Simulation summary

At the r²SCAN with HSE06's shift level, amorphous Ta17.3Al9.3Ti5.4O68 (remark: a learned potential made the glass) shows a computed Tauc optical gap of 4.495 eV and a refractive index (633 nm) of 2.027.

According to r²SCAN with HSE06's shift, amorphous B15.6Si8.9Ge8.2P2.8O64.5 (remark: a learned potential made the glass) has a computed Tauc optical gap of 6.194 eV and a refractive index (633 nm) of 1.518.

At the r²SCAN with HSE06's shift level, amorphous germanium-antimony-tellurium (23 at.% Ge, 37 at.% Sb and 40 at.% Te) (remark: a learned potential made the glass; this method failed a lab check: Tauc gap, between like materials) shows a computed Tauc optical gap of 0.308 eV.

According to r²SCAN with HSE06's shift, amorphous Hf22.1Zr6.5Y3.7Ti1.7O66 (remark: a learned potential made the glass) has a computed Tauc optical gap of 4.835 eV and a refractive index (633 nm) of 2.109.

According to r²SCAN with HSE06's shift, amorphous germanium-silicon-tellurium (28 at.% Ge, 38 at.% Si and 34 at.% Te) (remark: a learned potential made the glass; this method failed a lab check: Tauc gap, between like materials) has a computed Tauc optical gap of 0.673 eV.

At the r²SCAN with HSE06's shift level, amorphous Al14.6La13.4Hf12.6O44N15.5 (remark: a learned potential made the glass) shows a computed Tauc optical gap of 4.117 eV and a refractive index (633 nm) of 2.106.

According to r²SCAN with HSE06's shift, amorphous germanium-arsenic-antimony-tellurium (22 at.% Ge, 11 at.% As, 5 at.% Sb and 62 at.% Te) (remark: a learned potential made the glass; this method failed a lab check: Tauc gap, between like materials) has a computed Tauc optical gap of 0.743 eV.

According to r²SCAN with HSE06's shift, amorphous Si38.1Mg5.2O7.4N49.3 (remark: a learned potential made the glass) has a computed Tauc optical gap of 4.568 eV and a refractive index (633 nm) of 1.977.

At the r²SCAN with HSE06's shift level, amorphous gallium-antimony-selenium (12 at.% Ga, 38 at.% Sb and 50 at.% Se) (remark: a learned potential made the glass; this method failed a lab check: Tauc gap, between like materials) shows a computed Tauc optical gap of 1.045 eV.

According to r²SCAN with HSE06's shift, amorphous Hf15.1Al10Ba8.1Y5.4O61.4 (remark: a learned potential made the glass) has a computed Tauc optical gap of 5.518 eV and a refractive index (633 nm) of 1.896.

According to r²SCAN with HSE06's shift, amorphous Ge23Te60Se17 (remark: a learned potential made the glass; this method failed a lab check: Tauc gap, between like materials) has a computed Tauc optical gap of 0.769 eV.

At the r²SCAN with HSE06's shift level, amorphous germanium-tellurium-selenium (27 at.% Ge, 28 at.% Te and 45 at.% Se) (remark: a learned potential made the glass; this method failed a lab check: Tauc gap, between like materials) shows a computed Tauc optical gap of 1.177 eV.

According to r²SCAN with HSE06's shift, amorphous Al24.3Si13.1O62.6 (remark: a learned potential made the glass) has a computed Tauc optical gap of 5.981 eV and a refractive index (633 nm) of 1.612.

According to r²SCAN with HSE06's shift, amorphous Al26.4Hf6Si5.3O62.3 (remark: a learned potential made the glass) has a computed Tauc optical gap of 6.043 eV and a refractive index (633 nm) of 1.737.

At the r²SCAN with HSE06's shift level, amorphous silicon-selenium-sulfur (13 at.% Si, 68 at.% Se and 19 at.% S) (remark: a learned potential made the glass; this method failed a lab check: Tauc gap, between like materials) shows a computed Tauc optical gap of 1.617 eV.

At the r²SCAN with HSE06's shift level, amorphous Si26.4Ge4.1Al3.4O66.1 (remark: a learned potential made the glass) shows a computed Tauc optical gap of 5.455 eV and a refractive index (633 nm) of 1.499.